According to r2SCAN+rVV10 on r2SCAN geometries, the recoil ejection of AlCl from the surface of Cl-modified Al(111) (14.5 Cl nm⁻² added to the bare surface) (kick along the outward normal to the group fragment of 1 Al and 1 Cl as a whole with ligands that it shared with its neighbours, which has 8 Al-Al and 1 Cl-Al bonds to the surface and whose Al lies 5.68 Å below the highest atom, 0.83 nm² cell at 0 K) (remark: the same calculation in r2SCAN missed its lab check on differences between elements' cohesive energies) has a frozen-atom removal energy (to take neutral fragment of 1 Al and 1 Cl far away with every atom frozen) of 5.32 eV.